crystal	theory	remark	thermochemical threshold energy at 0 K [eV]
gas-phase dissociative ionization e⁻ + SiH(NHMe) → Si(NHMe)⁺ + H + 2 e⁻	B2GP-PLYP-D3(BJ)//ωB97X-D3(BJ)	not checked against measurements	9.71